DFT-r2SCAN run on TaLi₄N₃ in Ibca, #73 finished: rigidity modulus = 66 GPa, Young's modulus = 160 GPa
DFT-r2SCAN run on Zn3Ga2N4 in P63/mmc finished: rigidity modulus = 82 GPa, Young's modulus = 212 GPa
DFT-r2SCAN run on Al₃RbCs₂Si₃ in P6₃/mcm, #193 finished: rigidity modulus = 23 GPa, Young's modulus = 56 GPa
DFT-r2SCAN run on AcPd5Si in P4/mmm finished: rigidity modulus = 40 GPa, Young's modulus = 109 GPa
r2SCAN+U run on Ni₄MgO₅ in P6₃/mmc, #194 finished: rigidity modulus = 107 GPa, Young's modulus = 273 GPa
DFT-r2SCAN run on K4Li3Tl2Ga3F18 in P-3m1 finished: rigidity modulus = 26 GPa, Young's modulus = 68 GPa
DFT-PBEsol run on Zn₂PtMg in I4/mmm, #139 finished: rigidity modulus = 53 GPa, Young's modulus = 138 GPa
DFT-r2SCAN run on hP16-WB3 in P63/mmc finished: rigidity modulus = 254 GPa, Young's modulus = 594 GPa
DFT-r2SCAN run on OsPrSi in P4/nmm, #129 finished: rigidity modulus = 51 GPa, Young's modulus = 127 GPa
r2SCAN+rVV10 run on Cd₃MgSb₈Si₂Br₁₆ in P3m1, #156 finished: rigidity modulus = 9 GPa
DFT-r2SCAN run on Mg₂PN₃ in Cc, #9 finished: rigidity modulus = 85 GPa, Young's modulus = 216 GPa
r2SCAN+rVV10 run on Sn₇MoMg₈Sb₁₆ in P4̄, #81 finished: rigidity modulus = 17 GPa, Young's modulus = 45 GPa
DFT-r2SCAN run on RuIr in P-6m2 finished: rigidity modulus = 176 GPa, Young's modulus = 455 GPa
DFT-r2SCAN run on Rb2C2O4 in Pbam finished: rigidity modulus = 12 GPa, Young's modulus = 31 GPa
DFT-r2SCAN run on Ca3Si8H in R-3m finished: rigidity modulus = 50 GPa, Young's modulus = 121 GPa
DFT-r2SCAN run on Cu₂BaO₂ in I4₁/amd, #141 finished: rigidity modulus = 23 GPa, Young's modulus = 62 GPa
DFT-r2SCAN run on lithia in P3̄1m, #162 finished: rigidity modulus = 45 GPa, Young's modulus = 108 GPa; vs experimental value: Li2O (Fm-3m): Young's modulus 140 GPa (ceramic)
DFT-r2SCAN run on AlNi₃Fe₂ in P4/mmm, #123 finished: rigidity modulus = 83 GPa, Young's modulus = 217 GPa
DFT-r2SCAN run on Hf₂Be₃O₇ in P4̄2₁m, #113 finished: rigidity modulus = 118 GPa, Young's modulus = 298 GPa
r2SCAN+rVV10 run on FeCsTe₂ in I4/mcm, #140 finished: rigidity modulus = 12 GPa, Young's modulus = 30 GPa
DFT-PBEsol run on Cs₂Zr₉C₆Bi₂Te₂ in R3̄, #148 finished: rigidity modulus = 28 GPa, Young's modulus = 69 GPa
DFT-r2SCAN run on Mg₁₂Nd in I4/mmm, #139 finished: rigidity modulus = 32 GPa, Young's modulus = 77 GPa
r2SCAN+rVV10 run on NbInMg₂N₄ in I4̄2m, #121 finished: rigidity modulus = 60 GPa, Young's modulus = 156 GPa
r2SCAN+rVV10 run on Pt5Te8 in P-3m1 finished: rigidity modulus = 25 GPa, Young's modulus = 66 GPa
r2SCAN+rVV10 run on CoTi₆Si₂ in P6̄2m, #189 finished: rigidity modulus = 89 GPa, Young's modulus = 223 GPa
r2SCAN+rVV10 run on Ca3SiO in Pm-3m finished: rigidity modulus = 57 GPa, Young's modulus = 134 GPa
r2SCAN+rVV10 run on ordered In₀.₅Ga₀.₅S in R3m, #160 finished: rigidity modulus = 19 GPa
r2SCAN+U run on Mn₂Co₂Mg₃O₈ in C2/m, #12 finished: rigidity modulus = 88 GPa, Young's modulus = 222 GPa
DFT-r2SCAN run on BaCu9Al4 in I4/mcm finished: rigidity modulus = 44 GPa, Young's modulus = 116 GPa
DFT-r2SCAN run on ordered Sc₀.₂₅Al₀.₇₅N in Cm, #8 finished: rigidity modulus = 90 GPa, Young's modulus = 233 GPa
DFT-r2SCAN run on B₂CS in Pmc2₁, #26 finished: rigidity modulus = 222 GPa, Young's modulus = 497 GPa
r2SCAN+U+rVV10 run on Ba6Ca2La6AgW6O36 in P-1 finished: rigidity modulus = 50 GPa, Young's modulus = 131 GPa